Computed values

Calculations on Ta2ScAlO8 (P2) (ε_[001] = +1%, uniaxial) with PBEsol yield a calculated smallest valence-to-conduction band gap at the same k-point of 3.721 eV. Calculations on Cd3F2Br4 (I4/mmm) with PBE yield a ρ_calc of 4.067 g/cm3, an average nearest-neighbour interatomic distance of 2.451 Å, a lattice parameter along the a axis of 8.117 Å, a c-axis lattice parameter of 8.613 Å and a d_avg (Cd site to first-shell neighbours) of 2.421 Å. With PBE0@PBE, we obtain for MgSnCd2O4 (Pmm2) (biaxially strained by -0.8% in the (001) plane) a calculated smallest valence-to-conduction band gap at the same k-point of 3.225 eV. Calculations on TiNiSi (P-62m) with SevenNet-0 (machine-learned potential) yield a B0 of 179 GPa. Calculations on ordered Ge1.5Si1.5N4 (P-6) with PBE yield an electron effective mass of 0.36 m_0. Calculations on hexagonal La2O3 (P-3m1) with LAK yield a calculated bandgap energy of 4.29 eV. Measurements on it find a band gap of 5.8 eV (hexagonal). With SevenNet-l3i5 (machine-learned potential), we obtain for Al3TaTi2 (P4/mmm) a B0 of 125 GPa. Calculations on WReSSe3 (P3m1) with PBE+D3(BJ) yield a ρ_calc of 9.394 g/cm3, an average nearest-neighbour interatomic distance of 2.491 Å, a lattice parameter along the a axis of 3.208 Å, a c-axis lattice parameter of 12.67 Å and an average Re-site bond length (6 nearest neighbors) of 2.531 Å. Calculations on HfNbN2 (P-6m2) (+1.5% biaxial strain in the (0001) plane) with TPSS yield a density of electronic states g(E) within roughly 0.2 eV on either side of the Fermi level of 0.399 states/eV per atom and an average Fermi velocity of 4.309 10⁵ m/s. With rev-vdW-DF2, we obtain for MoPtTe4 (P2/m) a lattice parameter along the a axis of 5.796 Å, a lattice constant b of 3.749 Å, a c-axis lattice parameter of 7.131 Å, a ρ_calc of 8.597 g/cm3, an average nearest-neighbour interatomic distance of 2.716 Å and a conventional-cell β of 92.47 °. With MACE-MPA-0 (machine-learned potential), we obtain for TiZr6Te2 (P-62m) a heat of formation of -0.45 eV per atom. Calculations on tetragonal TiBaO3 (P4mm) with GLLB-SC (remark: doubtful) yield a direction-averaged hole mass mh (harmonic mean) of 1.574 m_0. Calculations on ZnCaO2 (P3m1) (biaxially strained by -1.5% in the (11-20) plane) with rigid-ion Morse (force field) yield an E_strain of 2.124 meV/atom and a half-trace of the in-plane stress tensor (compression negative) of -1.407 GPa. With PET-MAD-S 1.6+D3(BJ) (machine-learned potential), we obtain for Bi3Te2S (P-3m1) (remark: without LO-TO splitting) a top zone-centre optical mode of 221 1/cm. Calculations on CsSr2AsCl2 (P-6m2) with PW91 yield a min. optical phonon freq. at Γ (imag. as negative) of 28.12 1/cm. With PBEsol, we obtain for PdTiSi2 (Pmn2_1) (ε_[001] = -0.5%, uniaxial) a lattice parameter along the a axis of 3.915 Å, a lattice constant b of 5.736 Å, a c-axis lattice parameter of 5.016 Å, a ρ_calc of 6.205 g/cm3, an average nearest-neighbour interatomic distance of 2.523 Å and a minimum first-shell distance around Si of 2.502 Å. Calculations on VFeRu2 (Fm-3m) with PBE yield a density of electronic states g(E) within roughly 0.2 eV on either side of the Fermi level of 0.865 states/eV per atom, an average Fermi velocity of 2.999 10⁵ m/s, a spin polarization ratio near the Fermi energy of -9.47 % and a maximum local spin moment of 3.018 Bohr magnetons. With PBE, we obtain for a two-dimensional crystal of SnSSe (-1.6% in-plane biaxial strain) (remark: without LO-TO splitting) a top zone-centre optical mode of 321 1/cm. Calculations on NaLaScNbO6 (C2/m) with r2SCAN (remark: doubtful) yield an electron effective mass of 0.88 m_0. Calculations on ordered Hf0.5Ti0.5S2 (P3m1) with LDA (VWN) yield a direction-averaged hole mass mh (harmonic mean) of 0.619 m_0. With PET-MAD-S 1.6+D3(BJ) (machine-learned potential), we obtain for Cd3S2Se (P3m1) (-3% biaxial strain in the (0001) plane) an E_strain of 13.21 meV/atom and a half-trace of the in-plane stress tensor (compression negative) of -2.746 GPa. Calculations on ordered In0.5GaAl0.5Se3 (Cm) with PBE+D3 (remark: doubtful) yield a direction-averaged hole mass mh (harmonic mean) of 0.723 m_0. Calculations on WTiN2 (P4/mmm) with WC (remark: doubtful: it includes the strain energy of another functional's geometry) yield a heat of formation of -0.95 eV per atom. With Stillinger-Weber (force field), we obtain for Cd2Zn4S3Te3 (Cm) (+3% biaxial strain in the (001) plane) an E_strain of 14.41 meV/atom and a half-trace of the in-plane stress tensor (compression negative) of 2.917 GPa.